DFT results

amorphous In-Ga-Zn oxide (In:Ga:Zn = 3:1:2), O atom (bonded to 3 In and 1 Ga; to 2 In and 2 Ga without the defect; 3.57 Å from the defect) at an O vacancy (charge +2; the missing O was bonded to 2 In, 1 Ga and 1 Zn; nearest metals In at 1.9 Å, Ga at 2.0 Å, In at 2.6 Å, In at 2.9 Å and Zn at 3.2 Å) by LAK on r2SCAN geometries (remark: such values missed their lab check; a learned potential made the glass; includes a lasting rearrangement of the glass) -> NQCC C_Q for ¹⁷O 2.16 MHz
amorphous indium gallium oxide with an atomic In:Ga ratio of 1:2, O atom (bonded to 1 In and 2 Ga at 1.83 to 2.16 Å), defect-free, quenched sample 3 by LAK on r2SCAN geometries (remark: such values missed their lab check; a learned potential made the glass; the sign means little, as η is near 1) -> NQCC C_Q for ¹⁷O 4.17 MHz
In-Ga-Zn oxide (amorphous, 3:2:1 metal atomic ratio), O atom (bonded to 1 In, 1 Ga and 1 Zn at 1.85 to 2.08 Å), defect-free, quenched sample 7 by LAK on r2SCAN geometries (remark: such values missed their lab check; a learned potential made the glass) -> NQCC C_Q for ¹⁷O 5.43 MHz
amorphous In-Ga-Zn oxide (In:Ga:Zn = 1:4:1), O atom (bonded to 3 In; 3.41 Å from the defect) at interstitial H (charge +1; as a hydroxyl; nearest metals Zn at 2.4 Å, Ga at 2.5 Å, Ga at 2.5 Å, In at 2.7 Å and In at 2.8 Å) by r2SCAN (remark: such values missed their lab check; a learned potential made the glass) -> NQCC C_Q for ¹⁷O 4.29 MHz, η (EFG) 0.69